DFT results

Q: What does PBEsol give for GaAlNP (R3m, no. 160) ((0001) biaxial strain, ε$_{∥}$ = +1%, ε$_{⊥}$ = 0)?
A: The energy relative to the unstrained cell is 2.242 meV/atom and the mean in-plane stress, positive in tension is 2.339 GPa.